wurtzite BeTe [P63mc]
functional: PBE
E_form: -0.36 eV/atom

chalcopyrite In0.5Ga0.5Sb
functional: PET-OMAD-S (machine-learned potential)
E_form: -0.10 eV/atom

HfTiN2 [P-3m1]
functional: PBE
E_form: -1.43 eV/atom

SnGeTi2O8 [Pmmm]
functional: PW91
remark: doubtful: it includes the strain energy of another functional's geometry
E_form: -2.32 eV/atom

ordered SnS1.5Se0.5 [R-3m]
functional: PBE
E_form: -0.37 eV/atom

ordered Sn0.5Ge0.5Sb2Te4 [P2/m]
functional: rev-vdW-DF2
E_form: -0.15 eV/atom

ordered Zr0.5Ti0.5NbN2 [C2/m]
functional: PET-MAD-S 1.6 (machine-learned potential)
E_form: -1.57 eV/atom

Ta4RuNi [I422]
functional: PBE
E_form: -0.20 eV/atom